Calculated properties

* SnAuTi2 (No. 139), 197Au Mössbauer effect: r2SCAN nuclear quadrupole splitting of Au -2.81 mm/s, zz component of the Au electric-field-gradient tensor in its principal axis system -26.5 ×10²¹ V/m², quadrupole asymmetry parameter for gold 0.00
* Tl3AuLi4 (No. 123), 197Au Mössbauer effect: r2SCAN nuclear quadrupole splitting of Au -0.63 mm/s, zz component of the Au electric-field-gradient tensor in its principal axis system -5.95 ×10²¹ V/m², quadrupole asymmetry parameter for gold 0.00
* Au2ScCa (No. 123), 197Au Mössbauer effect: r2SCAN nuclear quadrupole splitting of Au -0.57 mm/s, zz component of the Au electric-field-gradient tensor in its principal axis system -5.35 ×10²¹ V/m², quadrupole asymmetry parameter for gold 0.00
* C19H16AuClN2 (No. 9), 197Au Mössbauer effect: r2SCAN+rVV10 nuclear quadrupole splitting of Au -6.70 mm/s, zz component of the Au electric-field-gradient tensor in its principal axis system -63.1 ×10²¹ V/m², quadrupole asymmetry parameter for gold 0.08